Calculated properties

[DFT-r2SCAN] ScCoGe [Pnma]: integrated solar absorptance A_sol of an optically flat surface = 49 %, visible light transmittance of a film 10 nm thick = 27 %, plasmonic quality factor −ε1/ε2 at 633 nm = 0.00, R(633 nm) = 49 %, ⟨ε2^inter⟩ (λ = 800–2500 nm) = 32.7, mean absorption cross section per unit volume of a small sphere in water at wavelengths from 700 to 1350 nm = 5.3 μm² per μm³
[DFT-r2SCAN] hexagonal hafnium gallium carbide Hf3GaC2 [P63/mmc, No. 194]: volume per atom = 15.0 A^3/atom
[r2SCAN+U] monoclinic lanthanum bismuth chromium oxide LaBiCrO6 [Cc, No. 9]: magnetization M = 0.00 μ_B/atom
[r2SCAN+DMFT at 600 K with a fixed double counting, paramagnetic, with an assumed rate for phonons] orthorhombic dysprosium iron boride Dy2Fe5B4 [Fmmm, No. 69]: DMFT-calculated specific electrical resistance at 600 K = 120 μΩ-cm, DMFT thermopower in the paramagnetic state at 600 K = 0.0 uV/K
[DFT-r2SCAN] orthorhombic Zn2SiO5 [Imm2, No. 44]: lattice thermal conductivity κa at room temperature from r2SCAN BTE calculations = 7.18 W/(m K), r2SCAN lattice thermal conductivity κL in the b direction at room temperature from the phonon Boltzmann equation = 5.82 W/(m K), κL along c at room temperature (r2SCAN-BTE) = 7.49 W/(m K), thermal-conductivity-weighted median phonon mean free path at room temperature from r2SCAN BTE calculations = 88.7 nm, κL (avg., isotopically pure, 300 K, r2SCAN-BTE) = 6.90 W/(m K), four-phonon contribution to the total scattering rate of heat-carrying phonons at room temperature (BTE, r2SCAN) = 18.0 %
[r2SCAN+rVV10] orthorhombic ZnAlPSe [Pca21, No. 29]: magnetization M = 0.00 μ_B/atom
[r2SCAN+rVV10] trigonal Ge3Te2Se [P-3m1, No. 164], (10-12) surface plane: ionization potential (IP) = 4.39 eV
[DFT-PBEsol] tetragonal thallium lanthanum selenide TlLa4Se3 [I4/mmm, No. 139]: bulk modulus B = 67 GPa
[DFT-HSE06] tetragonal SrZnAsF [P4/nmm, No. 129]: minimum vertical separation between the two lowest conduction bands near the CBM (HSE06, up to 5 eV) = 0.55 eV
[DFT-r2SCAN] Mg3CdO4 [Pm-3m], (310) surface: specific surface energy = 1.07 J m-2
[DFT-HSE06] YScO2(O2) [Cm]: computed band gap Eg = 5.37 eV
[DFT-r2SCAN] cubic lithium cobalt sulfide LiCo2S4 [Fd-3m, No. 227]: ΔHf = -0.64 eV atom⁻¹
[r2SCAN+rVV10] tetragonal scandium gallium antimonide Sc5Ga2Sb [I4/mcm, No. 140]: density = 4.74 g/cm^3, ΔE vs. competing phases = 9 meV atom⁻¹, cohesive energy = 4.48 eV atom⁻¹, DOS at EF = 0.82 per eV per atom
[r2SCAN+rVV10, for the best-conducting or the mean polarisation] tetragonal copper sulfide Cu5S4 [I-42m, No. 121]: first plasmon energy Ep (best-conducting or mean polarisation) = 2.14 eV
[r2SCAN+rVV10, from the Fermi surface] cubic intermetallic Li2HgBi [F-43m, No. 216]: average plasma frequency = 4.66 eV
[Meep, on r2SCAN+U with the gap of HSE06] monoclinic yttrium copper oxide YCu2O4 [C2/c, No. 15]: WGP extinction ratio at 193 nm = 7.9 dB, 193 nm transmittance as a wire-grid polarizer = 42 %